DFT results

According to r²SCAN, a (331)-oriented surface of Cu has a γ_surf of 1.80 J/m². Experimentally, Cu (Fm-3m) has a mean surface energy of 1.7 J/m² (approximate, solid-vapour). At the r2SCAN+rVV10 level, a (011)-oriented surface of ordered MnTe0.5S0.5 (Pmn21) shows a γ_surf of 0.50 J/m². According to r²SCAN, the (116) surface of Mg2SnAs2Se (I-4m2) has a γ_surf of 0.60 J/m². At the r²SCAN level, a (010)-oriented surface of Zn5Ga20O2N22 (Imm2) (remark: may be polar) shows a γ_surf of 1.03 J/m². According to r2SCAN+rVV10, the (211) surface of PbF2 (Fm-3m) has a γ_surf of 0.46 J/m². At the r²SCAN level, the (010) surface of Be2Ge3O8 (Pmn21) shows a γ_surf of 0.19 J/m². At the r2SCAN+rVV10 level, the (100) surface of KAlO2 (Pna21) shows a γ_surf of 1.36 J/m². At the LDA level, a (0001)-oriented surface of Hf3VB8 (P6/mmm) shows a γ_surf of 4.03 J/m². At the r²SCAN level, a (101)-oriented surface of Hf2Al5Si (P-4m2) shows a γ_surf of 1.68 J/m². According to r²SCAN, a (0001)-oriented surface of Sc2SbBr2 (P-3m1) has a γ_surf of 0.02 J/m². At the r²SCAN level, the (221) surface of K2HfO3 (Cmcm) shows a γ_surf of 0.62 J/m². At the r²SCAN level, a (311)-oriented surface of LiSr6Mg23 (Fm-3m) shows a γ_surf of 0.67 J/m². At the r²SCAN level, the (221) surface of CsKHfMoN4 (P213) (remark: perhaps lowered by a distortion) shows a γ_surf of 1.26 J/m². According to r²SCAN, a (107)-oriented surface of WMo2Tc3Al (P4/nmm) has a γ_surf of 2.90 J/m². At the r2SCAN+rVV10 level, the (0001) surface of Hg3Mo8Se16 (R3m) shows a γ_surf of 0.19 J/m². At the r²SCAN level, a (110)-oriented surface of RaF2 (Fm-3m) shows a γ_surf of 0.41 J/m². At the r²SCAN level, a (001)-oriented surface of CaGdCo4As4 (P4/mmm) shows a γ_surf of 0.82 J/m². At the r²SCAN level, a (110)-oriented surface of orthorhombic MgGeN2 shows a γ_surf of 1.92 J/m². At the r²SCAN level, a (10-11)-oriented surface of SnGeSiO6 (P312) shows a γ_surf of 1.46 J/m². According to r²SCAN, a (11-21)-oriented surface of InN (P63mc) has a γ_surf of 1.75 J/m². At the r²SCAN level, a (20-1)-oriented surface of LuZr2NbO8 (C2) shows a γ_surf of 1.65 J/m². According to r²SCAN, a (010)-oriented surface of Lu4Sb3Se (Cmmm) has a γ_surf of 0.61 J/m². At the r²SCAN level, a (110)-oriented surface of Au2SbAsTe2 (P21/c) shows a γ_surf of 0.22 J/m². At the r²SCAN level, the (112) surface of Mn4Co4GeSi3 (Pm) shows a γ_surf of 1.97 J/m².